Computed values

AlGa3S2Se4 (space group Cm) by HSE → min. optical phonon freq. at Γ (imag. as negative) 60.48 cm-1